DFT results

- BaRhCu2, (11-20) film, about 8 Å thick (on the ordered crystal's own axes): PBEsol density of states N(E) averaged over approximately E$_F$ ± 0.2 eV 0.547 states/eV per atom
- monoclinic IrNb [P2$_1$/m]: PBEsol density of states N(E) averaged over approximately E$_F$ ± 0.2 eV 0.697 states/eV per atom, mean Fermi velocity ⟨v$_F$⟩ 4.747 10⁵ m/s
- trigonal SnPd$_3$Mg$_2$(10$\bar{1}$0) [P$\bar{3}$m1], 11.7-Å-thick slab: HSE06 density of states N(E) averaged over approximately E$_F$ ± 0.2 eV 0.305 states/eV per atom
- ThRh2B2C [I4/mmm], (100) surface, 3.8 Å film: r2SCAN+SOC (remark: doubtful) density of states N(E) averaged over approximately E$_F$ ± 0.2 eV 0.381 states/eV per atom
- cubic AlY$_3$(111) [Pm$\bar{3}$m], 10.9-Å-thick slab: HSE06 density of states N(E) averaged over approximately E$_F$ ± 0.2 eV 0.938 states/eV per atom
- tetragonal AlAu$_2$Ti$_5$(100) [I4/mmm], 8.0-Å-thick slab: HSE06 density of states N(E) averaged over approximately E$_F$ ± 0.2 eV 0.550 states/eV per atom
- tetragonal Ga$_3$MgCa [I$\bar{4}$m2]: r2SCAN-L density of states N(E) averaged over approximately E$_F$ ± 0.2 eV 0.233 states/eV per atom
- hexagonal Cu$_3$Pd$_3$Cr(0001) [P6$_3$/m], 8.8-Å-thick slab: PBEsol (remark: not the ground state) density of states N(E) averaged over approximately E$_F$ ± 0.2 eV 0.897 states/eV per atom, spin polarization P close to the Fermi level 46.78 %, maximum atom-resolved spin moment 3.272 μ_B
- hexagonal Al$_2$MgB$_6$(10$\bar{1}$0) [P6/mmm], 9.1-Å-thick slab: r²SCAN density of states N(E) averaged over approximately E$_F$ ± 0.2 eV 0.196 states/eV per atom
- BaSrAu4, (100) film, about 7 Å thick ({11-20} on the underlying hexagonal axes), with Ag for the outermost Au: PBEsol density of states N(E) averaged over approximately E$_F$ ± 0.2 eV 0.341 states/eV per atom
- trigonal La$_2$GdO$_3$(10$\bar{1}$0) [P$\bar{3}$m1], 6.1-Å-thick slab: HSE06 density of states N(E) averaged over approximately E$_F$ ± 0.2 eV 0.286 states/eV per atom, spin polarization P close to the Fermi level -22.04 %
- tetragonal PbTe$_3$(100) [P4/nmm], 8.9-Å-thick slab: optPBE-vdW (remark: doubtful) density of states N(E) averaged over approximately E$_F$ ± 0.2 eV 0.463 states/eV per atom
- trigonal SnFe$_5$ [P$\bar{3}$m1]: LDA density of states N(E) averaged over approximately E$_F$ ± 0.2 eV 0.856 states/eV per atom, spin polarization P close to the Fermi level -27.00 %, maximum atom-resolved spin moment 2.410 μ_B
- Ni$_5$Pd$_4$Fe$_4$, (100)-oriented slab, thickness: approx. 9 Å, indexing: ordered cell: HISS (remark: doubtful: the cells may be in different spin or electronic states, so their differences needn't come from the stated change) density of states N(E) averaged over approximately E$_F$ ± 0.2 eV 0.157 states/eV per atom, spin polarization P close to the Fermi level -12.23 %
- trigonal NiRuSrO$_6$(11$\bar{2}$0) [P312], 10.0-Å-thick slab: LDA (remark: doubtful) density of states N(E) averaged over approximately E$_F$ ± 0.2 eV 0.504 states/eV per atom, spin polarization P close to the Fermi level -44.58 %, maximum atom-resolved spin moment 0.773 μ_B
- tetragonal Zn$_2$AgY$_3$(110) [P4/mmm], 10.0-Å-thick slab: vdW-DF2 density of states N(E) averaged over approximately E$_F$ ± 0.2 eV 1.074 states/eV per atom
- hexagonal PdZr$_6$Se$_2$(10$\bar{1}$0) [P$\bar{6}$2m], 12.9-Å-thick slab: r2SCAN+SOC density of states N(E) averaged over approximately E$_F$ ± 0.2 eV 0.917 states/eV per atom
- Mg4La2IrRh [Amm2], (010) surface, 4.1 Å film: r2SCAN+SOC (remark: doubtful) density of states N(E) averaged over approximately E$_F$ ± 0.2 eV 0.612 states/eV per atom
- Sc2Pt4AlSi [Amm2]: PBEsol density of states N(E) averaged over approximately E$_F$ ± 0.2 eV 0.311 states/eV per atom, VRH shear modulus G 69.22 GPa, aggregate Young's modulus Y (VRH) 183.9 GPa, VRH Poisson's ratio 0.329, aggregate compressional wave velocity V$_P$ 4.732 km/s, polycrystalline transverse sound velocity 2.391 km/s
- MoRu2Al [P4/mmm], (110) surface, 4.2 Å film: r2SCAN+SOC density of states N(E) averaged over approximately E$_F$ ± 0.2 eV 0.721 states/eV per atom
- Ti5Sb [Cmmm], (010) surface, 6.5 Å film: PBEsol density of states N(E) averaged over approximately E$_F$ ± 0.2 eV 2.101 states/eV per atom
- Pd2Au3Sn2 [C2/m], (110) surface, 9.8 Å film: r²SCAN density of states N(E) averaged over approximately E$_F$ ± 0.2 eV 0.418 states/eV per atom
- tetragonal In$_5$Y$_4$Ba(101) [P4/mmm], 11.1-Å-thick slab: PBEsol (remark: doubtful) density of states N(E) averaged over approximately E$_F$ ± 0.2 eV 0.892 states/eV per atom
- tetragonal SnPd$_5$Se$_2$ [I4/mmm], 2D sheet, layer count 1: HSEsol (remark: doubtful) density of states N(E) averaged over approximately E$_F$ ± 0.2 eV 0.353 states/eV per atom